{"compound": "LaRh₃Si₂ (lanthanum rhodium silicide)", "space_group": "P6/mmm", "method": "DFT (r2SCAN)", "remark": "the lattice has imaginary phonons at 295 K in one or more functionals", "cell length a [angstrom]": 5.6231, "c lattice constant [angstrom]": 3.6374}
{"compound": "WRh3", "space_group": "P63/mmc", "method": "DFT (r2SCAN)", "cell length a [angstrom]": 5.4669, "c lattice constant [angstrom]": 4.3412, "observed": "a = 5.453, c = 4.35 Å (MgCd3 type, ordered by annealing at 1200 C, X-ray diffraction)"}